Calculations on a surface O atom (bonded to 2 La, and to Ta of the adsorbate; 0.1 Å above the adsorbate-free surface's top heavy atom) beside the adsorbed product of the step O-H* + Ta(NMe2)5 → O-Ta(NMe2)4* + HNMe2 on hydroxylated (0001) slab of hexagonal La2O3 (OH coverage: 10.0 nm⁻²) (surface coverage 0.83 nm⁻²) with HSE06 ΔSCF on r2SCAN+rVV10 geometries (remark: its lab check passed, but had no case like this; one of several forms of this termination; the surface is metastable, as it has a lower form; the substrate's O line converged slowly; the product may have lower forms; a little less sure, as it converged slowly) yield a binding energy offset of the oxygen 1s photoemission peak from the substrate's own peak of 0.80 eV. With HSE06 on r2SCAN geometries, we obtain for a metal with a share of the trapped electrons at interstitial H (charge -1; with two electrons trapped on metals) in amorphous oxide with a metal composition of In:Ga:Zn = 3:2:1 (remark: such values missed their lab check, which had only other elements; a learned potential made the glass; most sites may ionize in a larger cell; some sites include a lasting rearrangement of the glass; most sites are probably less stable than at charge +1) a mean magnitude of the ¹¹⁵In quadrupolar coupling constant C_Q over the 11 sites coordinated by 5 O of 217 MHz. Calculations on an H atom (of a hydroxyl; nearest O at 0.976 and 2.20 Å; its O has In at 2.16 Å (which has 5 O), In at 2.36 Å (6 O)) at interstitial H (charge +1; as a hydroxyl; nearest metals In at 2.6 Å, In at 2.6 Å, In at 3.0 Å, In at 3.4 Å and In at 3.4 Å) in amorphous ternary oxide containing indium and gallium in a mole ratio of 1 to 1 with r2SCAN (remark: such values missed their lab check, which had only other elements; a learned potential made the glass) yield a ²H quadrupole coupling constant C_Q of 0.271 MHz and an electric field gradient asymmetry parameter of 0.06. With r2SCAN+rVV10, we obtain for the band of the antisymmetric N-C stretch of CH3 bonded to N (mixed with the rock of CH3 bonded to N; the lower in wavenumber of 2 such; one mode per cell) at the reacting site after the step SiMe3(NMe2) → SiMe3* + NMe2* on clean Cu(111) (simulation cell of 0.9 nm²) (remark: such values missed their lab check in r2SCAN+rVV10; the product may have lower forms) a harmonic frequency of 1038 cm⁻¹ and a harmonic band position after H → D exchange of 812 cm⁻¹. With PBEsol, we obtain for V,N-codoped polar orthorhombic ZrO2 (Pca2₁) with V on 6.25% of cation sites and N on 3.12% of anion sites (unstressed, one Zr30V2O62N2 special quasi-random structure, single-domain, long axis labelled 1, positive 3 along the polarization relative to the fluorite parent phase) (remark: not checked against measurements; functionals disagree widely) a d33 piezoelectric coefficient of -2.2 pm/V and a d33,f of a substrate-clamped film along the c axis of -4.89 pm/V. With r2SCAN+rVV10 on rescaled r2SCAN geometries, we obtain for He trapped at a vacancy of Si in CoSi in P213, No. 198 (He coordinated by 7 Co and 6 Si, vacancy formation energy included, He referenced to He gas and removed Si to elemental Si) (remark: not checked against measurements) a solution energy E_sol excluding zero-point energy of 4.92 eV and an E_sol incl. r2SCAN ZPE of 5.02 eV. With harmonic transition-state theory on RPBE//rev-vdW-DF2, we obtain for the H-transfer step from adsorbed CH2CHCHCH to the Rh(100) surface, CH2CHCHCH* → CH2CHCCH* + H* a log10 kf(200 °C) in s⁻¹ of 10.4, a log10 kf(300 °C) in s⁻¹ of 10.8, a log10 kf(400 °C) in s⁻¹ of 11.2 and a base-10 logarithm of the per-site reverse rate constant in s⁻¹ at 300 °C and unit coverages of 7.4. Calculations on O on N's site with added H near the interface of Al2O3 on GaN(0001) (6.2 Å into the GaN from interface 2, the N face, (000-1), of GaN against Al2O3) with HISS (remark: one site in one model; the passivant doesn't stay bonded at the defect; not checked against measurements) yield an E_pass (vs. H2 molecules, EF at GaN midgap, exothermic if negative) of 1.19 eV. With rev-vdW-DF2, we obtain for the band of the C-C stretch of CH bonded to two C and Hf (the lower in wavenumber of 2 such; one mode per cell) at the reacting site after the step O-Hf(C5H5)(NMe2)2* → O-HfH(C5H5)(NMe2)* + MeN=CH2 (earlier: HfCp(NMe2)3 binds at O-H and loses NMe2 as HNMe2) on hydroxylated α-cristobalite SiO2(101) (single silanols, 4.9 OH/nm²) (simulation cell of 1.6 nm²) (remark: not checked against measurements; the product may have lower forms) a surface-normal component of the infrared intensity per cell of 0.3 km/mol. With optB88-vdW on rev-vdW-DF2 geometries, we obtain for an ordered monolayer of the thiol C4H10S (R-SH → RS* + H*, R = butyl, H* on a surface anion) on adsorbate-free rutile-type GeO2(110) (4.2 molecules/nm², 3 per cell) (remark: not checked against measurements; sensitive to the slab's thickness; not every molecule is bonded to the surface; protons moved, so the layer isn't quite the equation's product) a SAM formation energy per molecule vs the unfunctionalized surface and gas-phase precursor (negative if exothermic) of -1.55 eV. With r2SCAN+rVV10//rev-vdW-DF2, we obtain for AlH(CH3)2 on the Al/Rh-terminated (110) surface of RhAl at an initial CH3 coverage of 7.9 nm⁻² (A = 1.01 nm²) (remark: the same calculation in rev-vdW-DF2 missed its lab check on clean surfaces) an adsorbate binding energy (negative = attractive) of -0.61 eV. Calculations on an O atom (bonded to 3 Ta of the surface; one of 2 alike) of reacted O2 (split into 2 × O (on Ta)) on clean Ta(110) (surface coverage 0.81 nm⁻²) with RPBE ΔSCF on r2SCAN+rVV10 geometries (remark: other products may be lower) yield a binding energy of the O 1s photoemission line (zero at the Fermi level, calibrated using one measured line) of 530.62 eV. Calculations on the reaction Ti(HN(CH3)2)(N(CH3)2)Cp(NH)* → Ti(N(CH3)2)Cp(NH)* + HN(CH3)2* on N/Ti-terminated TiN(100) with harmonic transition-state theory on r2SCAN+rVV10//rev-vdW-DF2 (remark: the same calculation in rev-vdW-DF2 missed its lab check on barriers) yield a log10 kf(200 °C) in s⁻¹ of 10.0, a log10 kf(300 °C) in s⁻¹ of 10.6, a log10 kf(400 °C) in s⁻¹ of 11.1 and a base-10 logarithm of the per-site reverse rate constant in s⁻¹ at 300 °C and unit coverages of -1.7. Calculations on the etch step (*Ge)2(*SiH)Ge• + CHF3(g) → (*Ge)2(*SiH)GeF + CHF2(g) (the dangling bond taking F from CHF3) on (100) surface of Si0.5Ge0.5 in the 2×1 reconstruction with one H at each end of every dimer (in-plane cell area of 1.22 nm²) with r2SCAN+rVV10 (remark: one random arrangement of the alloy) yield a newly formed Ge–F bond distance in the product state of 1.77 Å. With rev-vdW-DF2//r2SCAN+rVV10, we obtain for the reaction I* + H* → HI(g) (recombinative desorption) at facing atoms of two dimer rows (Ge-I and Sn-H) on otherwise hydrogen-terminated Ge(001) 2x1 surface (surface supercell of 2.56 nm²) (remark: not checked against measurements; its electronic state is in doubt) a reaction energy ΔEr to the isolated products of 2.18 eV, an energy change of reaction up to the adsorbed products of 1.88 eV and a product desorption energy of 0.30 eV. Calculations on a surface W atom (bonded to H and 10 W, and to Si of the adsorbate; level with the adsorbate-free surface's top heavy atom; one of 4 alike) beside intact adsorbed Si2H6 on clean W(110) (surface coverage 0.88 nm⁻²) with r2SCAN on r2SCAN+rVV10 geometries (remark: partly dissociated, with a bond stretched by over 18%; at best metastable, as a reacted form is lower) yield a Bader atomic charge q(W) in the electronic ground state of 0.17 e, a final-state partial charge on W from Bader analysis, including the charge of the core hole of -0.47 e and a range of initial-state W 4f7/2 core-level shifts among like atoms (max − min) of 0.15 eV. Calculations on N adatom on freestanding monolayer 1T-ZrS2 with HSE06 (remark: the same atoms are lower as another defect; not checked against measurements) yield a binding energy of the free neutral atom to the sheet (positive if bound) of 1.70 eV. Calculations on a 4-layer stack of MoSi2N4 in AbBcBbA BcCaCcB CaAbAaC BcCaCcB stacking (anion positions in capital letters, lowest atomic plane first) with rev-vdW-DF2 with spin-orbit coupling (remark: not checked against measurements) yield a VB edge position at Γ relative to E_vac on the upper side of -5.430 eV, a layer-projected weight of the valence band maximum (VBM) on layer 1 from the bottom of 89 %, a layer-projected weight of the valence band maximum (VBM) on layer 2 from the bottom of 11 %, a layer-projected weight of the valence band maximum (VBM) on layer 3 from the bottom of 0.00 %, a layer-projected weight of the valence band maximum (VBM) on layer 4 from the bottom of 0.00 % and an energy of the conduction band bottom at K with the top-side vacuum level set to zero of -3.973 eV. With harmonic transition-state theory on optB88-vdW//rev-vdW-DF2, we obtain for the reaction CH3CCHC* → CH2CCHC* + H* on Al-terminated Ni2Al3(10-11) (remark: the same calculation in rev-vdW-DF2 missed its lab check on barriers) a log10 kf(200 °C) in s⁻¹ of 2.6, a log10 kf(300 °C) in s⁻¹ of 4.3, a log10 kf(400 °C) in s⁻¹ of 5.5 and a base-10 logarithm of the per-site reverse rate constant in s⁻¹ at 300 °C and unit coverages of 5.1. Calculations on polar orthorhombic (Pca21) ZrO2 with Mg on 6.25% of the cation sites and compensating vacancies on 3.12% of the O sites ((001) film at 0% biaxial strain, one quasi-random Zr30Mg2O62 cell, lowest unconstrained path found for polarization reversal in 32 formula units) with HSE06 on r2SCAN+rVV10 geometries (remark: not checked against measurements; the polar phase is strongly distorted; its saddle is one of uniform reversal) yield a transition-state energy for polarization switching, relative to the initial polar state of 12.7 meV per formula unit. Calculations on the reaction Si2Cl6 → SiCl3* + SiCl3* (dissociative adsorption; SiCl3 = trichlorosilyl) on bare wurtzite ZnO(10-10) (1.34 nm² cell) with ωB97M-V//r2SCAN+rVV10 (remark: r2SCAN+rVV10 missed its lab check on barriers) yield a transition-state energy relative to the adsorbed state of 0.33 eV, a transition-state energy relative to the separated reactants of -0.98 eV, a reverse barrier of 2.25 eV and an effective energy barrier (largest climb from any state to any later state on the path) of 0.33 eV. Calculations on a shorted FeCAP made of (111)-oriented Pca21 ZrO2 and Ru(0001) electrodes (6 cation planes thick, hcp Ru strained to fit the film, abrupt single-domain model, polarization counted from cubic fluorite, with 1 O added for each outermost cation at its top interface, polarized toward the top interface) with RPBE on r2SCAN+rVV10 geometries (remark: the same calculation in HSE06 missed its lab check) yield an n-type SBH (polarization away from the interface) of 1.45 eV, an n-type SBH (polarization into the interface) of 1.90 eV, a hole barrier height for polarization directed away from the interface of 2.47 eV and a depth of the valence-band maximum below the electrode Fermi level (P toward the interface) of 2.02 eV. With r2SCAN+rVV10//rev-vdW-DF2, we obtain for an adlayer of chd on Al/Ru-terminated RuAl(110) (1.77 nm² cell, chd: 1,3-cyclohexadiene) (remark: not checked against measurements; the slab's lower magnetic state isn't used) an average adsorption energy per adsorbate at a coverage of 0.6 nm⁻² (negative if bound) of -2.30 eV, an average adsorption energy per adsorbate at a coverage of 1.1 nm⁻² (negative if bound) of -2.35 eV, an average adsorption energy per adsorbate at a coverage of 1.7 nm⁻² (negative if bound) of -2.34 eV, an average adsorption energy per adsorbate at a coverage of 2.3 nm⁻² (negative if bound) of -2.36 eV, an average adsorption energy per adsorbate at a coverage of 3.4 nm⁻² (negative if bound) of -1.73 eV and an average adsorption energy per adsorbate at a coverage of 3.9 nm⁻² (negative if bound) of -1.53 eV. Calculations on cyclo[C(CHCH3)CHCHCHCH] adsorbed on Si-terminated NiSi2(111) precovered with 15.6 Si per nm² (1.15 nm² cell) with rev-vdW-DF2 (remark: the surface itself rearranges; the layer rearranges into a lower form than its reference) yield a total net Bader charge summed over the adsorbate atoms of -1.13 e, a ΔWF on adsorption of -0.68 eV and a largest harmonic frequency of the adsorbed species of 3124 cm⁻¹.